Calculated properties

monoclinic Nb2PtS6 in C2/m, #12, at 4.5 GPa by r2SCAN+D3(BJ) → d_max from Pt to its first coordination shell 2.322 Å, (V − V0)/V0 -7.756 %
MnFePtNi in Pmmm by PBEsol → d_max from Pt to its first coordination shell 2.595 Å
monoclinic Ca2PtRhSi2 in P2_1/m, #11, -0.75% (001) biaxial strain by r2SCAN → d_max from Pt to its first coordination shell 3.156 Å, εzz (z normal to the (001) plane) 0.531 %
orthorhombic CuNb16Pt in Cmmm, #65, +2.4% (010) biaxial strain by r2SCAN → d_max from Pt to its first coordination shell 2.864 Å, εzz (z normal to the (010) plane) -2.849 %